First-principles data

K2Al(SO4)F3 (Pbcn), at 300 K / DFT-r2SCAN / median relaxation time of heat-carrying phonons 1.3 ps